{"formula": "MgZn₃Se₄", "sg": "P-43m", "case": "substitutional P on the Se site (P_{Se})", "xc": "r2SCAN, against HSE06's band edges", "acceptor ionization energy [eV]": 0.93, "ionisation energy of the defect's deepest level with respect to the closer band edge [eV]": 0.93}
{"formula": "TaTeCl9", "sg": "C2/c", "case": "Hf on Ta's site", "xc": "r2SCAN+rVV10, against HSE06's band edges", "acceptor ionization energy [eV]": 1.64, "ionisation energy of the defect's deepest level with respect to the closer band edge [eV]": 1.64}
{"formula": "BiSb₃Te₆", "sg": "R-3m", "case": "interstitial F atom (Fᵢ)", "xc": "a hydrogen-like model (on r2SCAN+rVV10's band mass)", "remark": "a hydrogen-like estimate", "acceptor ionization energy [eV]": 0.00, "ionisation energy of the defect's deepest level with respect to the closer band edge [eV]": 0.00}
{"formula": "Cd₂SnSiP₄", "sg": "I-4", "case": "substitutional Ga on the Sn site (Ga_{Sn})", "xc": "a hydrogen-like model (on r2SCAN's band mass)", "remark": "a hydrogen-like estimate", "acceptor ionization energy [eV]": 0.03, "ionisation energy of the defect's deepest level with respect to the closer band edge [eV]": 0.03}
{"formula": "GeSe2", "sg": "Fdd2", "case": "Ga on Ge's site", "xc": "r2SCAN+rVV10, against HSE06's band edges", "acceptor ionization energy [eV]": 0.73, "ionisation energy of the defect's deepest level with respect to the closer band edge [eV]": 0.73}
{"formula": "In₇AlSb₈", "sg": "F-43m", "case": "substitutional Mg on the In site (Mg_{In})", "xc": "a hydrogen-like model (on r2SCAN+rVV10's band mass)", "remark": "a hydrogen-like estimate", "acceptor ionization energy [eV]": 0.03, "ionisation energy of the defect's deepest level with respect to the closer band edge [eV]": 0.03}
{"formula": "CuAu-ordered InGaSb₂", "sg": "P-4m2", "case": "substitutional Zn on the In site (Zn_{In})", "xc": "a hydrogen-like model (on r2SCAN+rVV10's band mass)", "remark": "a hydrogen-like estimate", "acceptor ionization energy [eV]": 0.02, "ionisation energy of the defect's deepest level with respect to the closer band edge [eV]": 0.02}
{"formula": "CdZnSi2As4", "sg": "I-4", "case": "Li on Zn's site", "xc": "a hydrogen-like model (on r2SCAN's band mass)", "remark": "a hydrogen-like estimate", "acceptor ionization energy [eV]": 0.03, "ionisation energy of the defect's deepest level with respect to the closer band edge [eV]": 0.03}